Calculated properties

WMo$_2$S$_6$ (space group P3m1), -2% uniaxial deformation along [11$\bar{2}$0]; GFN1-xTB (tight binding) (remark: doubtful: it relaxed to a cell whose proportions differ from the given one's by over 8%); volume: 17.1 Å³/atom
NaLiPd6 (space group C2/m), +2% biaxial strain in the (001) plane; DFT-r2SCAN; volume: 15.2 Å³/atom